## oxidation by aqueous H2O2 plus HCl of the Si-Si back bond of SiF-Si at a corner of an H-capped Si10 cluster ((111) model), +3 explicit H2O, [preassociated etchant] = 1 M, stepwise oxidation
LC-ωPBE-D3(BJ)/SMD//B3LYP-D4 results
remark: this method missed its lab check
Gibbs energy of the reactant complex relative to the separated reactants (25 °C): 27.0 kJ/mol
Gibbs energy of the intermediate relative to the separated reactants (adduct, 25 °C): 100.5 kJ/mol
Gibbs energy of the second transition state relative to the separated reactants (Si-O forms, Si-Si breaks, O-O breaks and H transfer, 25 °C): 117.5 kJ/mol
Gibbs energy of the product complex relative to the separated reactants (25 °C): -472.5 kJ/mol

## SiH2I adsorbed on the Si-terminated Mo3Si(110) surface precovered with 8.9 Si atoms/nm², surface cell area 1.35 nm²
rev-vdW-DF2 results
shortest bond from adsorbate Si to surface Mo: 2.50 Å
shortest bond from adsorbate Si to surface Si: 2.65 Å
shortest bond from adsorbate H to surface Mo: 1.84 Å
longest Si-H bond length within the adsorbate: 1.71 Å
Si-I bond length within the adsorbate: 2.54 Å

## prereaction complex for the ligand exchange Hf(CH3)Cl3(g) + Al(CH3)3(g) → Hf(CH3)2Cl2(g) + Al(CH3)2Cl(g), singlet spin state
PW6B95-D3(BJ)//ωB97X-D3(BJ) results
remark: not checked against measurements
enthalpy at 298 K relative to the separated reactants: -86.2 kJ/mol

## 2H-AlN, complex of a Si substitutional on Al and an Al vacancy, total magnetic moment 2 μB for q = 0 and 1 μB for q = -1
DD-r2SCAN results
remark: such values missed their lab check
vertical emission energy if radiative (electron capture at charge 0): 3.25 eV
vertical photoionization energy (electron release from charge -1): 4.87 eV
vertical emission energy if radiative (hole capture at charge -1): 1.77 eV
vertical photoionization energy (hole release from charge 0): 3.40 eV

## unmodified (-111) face of monoclinic-phase HfO2, ligand transfer O* + GeF4 → O-GeF3* + F*, which hands F to a top Hf atom (originally bonded to 6 O), 1.31 nm² surface cell
r2SCAN+rVV10 results
remark: not checked against measurements
adsorption energy before reaction (negative if bound): -2.90 eV
reaction energy (from the separated reactants to the product): -2.74 eV

## reaction Hf(NH3)CpCl* → HfCpCl* + NH3* on Hf/N-terminated HfN(100)
optB88-vdW//rev-vdW-DF2 results
remark: this method puts whole depositions too far uphill
reaction energy (each species adsorbed separately): -0.66 eV

## alpha-Al2O3, complex of a Mg substitutional on Al and an Y substitutional on Al, charge 0, spin 1/2, about C1 symmetry, nucleus: Mg with 6 O at 1.90 to 2.30 Å, part of the defect, 2.3 Å from the atom with the most spin
HSE06 hybrid DFT results
remark: the isotropic part lacks core polarization
isotropic ²⁵Mg hyperfine coupling a: 3.03 MHz
axial ²⁵Mg hyperfine coupling b (A∥ = a + 2b): -0.15 MHz

## the third transition state in the aqueous cleavage of the Si-Si bond of SiH(SiH3)(OH)-SiH3 (a cluster model of silicon) by F⁻ with NH4⁺, 3 further explicit waters, etchant at 1 mol/L, its parts already together, associative path; at this point: H transfer
ωB97M-V/SMD//B3LYP-D4 results
intrinsic atomic orbital charge on the central Si: 1.27 e
intrinsic atomic orbital charge on the leaving Si: -0.08 e

## Ti2AlN [P6_3/mmc], O trapped at a vacancy of Al, O neighboring 3 Ti, incl. Al vacancy formation, μ_O from H2O with H2 as product, μ_Al from pure Al
r2SCAN+rVV10 on rescaled r2SCAN geometries results
remark: not checked against measurements
solution energy (without zero-point energy): 1.28 eV
solution energy (with zero-point energy from r2SCAN): 1.06 eV

## gaseous In(NEtMe)3, name: tris(ethylmethylamido)indium
G0W0@ωB97X-D3(BJ)//ωB97X-D3(BJ) results
remark: not checked against measurements
binding energy of occupied level 14 (counted from the highest, with levels of like energy grouped): 14.8 eV
binding energy of occupied level 15 (counted from the highest, with levels of like energy grouped): 15.3 eV
binding energy of occupied level 16 (counted from the highest, with levels of like energy grouped): 15.7 eV
binding energy of occupied level 17 (counted from the highest, with levels of like energy grouped): 16.1 eV
binding energy of occupied level 18 (counted from the highest, with levels of like energy grouped): 18.8 eV
binding energy of occupied level 19 (counted from the highest, with levels of like energy grouped): 19.2 eV

## MoP [P-6m2], dissolved Na, rich limits from the elemental reference phases or the onset of spontaneous vacancy formation, neglecting secondary compound phases
optB86b-vdW on r2SCAN geometries results
remark: not checked against measurements
equilibrium activation energy of diffusion as an interstitial, from its most stable site (Mo-rich): 5.72 eV
equilibrium activation energy of diffusion as an interstitial, from its most stable site (P-rich): 7.09 eV

## N out-diffusion at the Rh(100) surface, nitrogen overlayer of 10.4 atoms/nm² (6 per cell), most loosely bound atom migrating from its most stable interstitial site in the top 2.15 Å to its most stable adsorption site, others left adsorbed
BEEF-vdW + harmonic transition-state theory on rescaled rev-vdW-DF2 geometries and vibrations results
remark: not checked against measurements; a whole plane shifted sideways, so it may depend on the slab's size; metastable, as a structure with one of the layer's atoms under the surface lies lower; a lower route may have been missed
log10 of the rate constant in s⁻¹ (200 °C): 8.9
log10 of the rate constant in s⁻¹ (300 °C): 9.7
log10 of the rate constant in s⁻¹ (400 °C): 10.2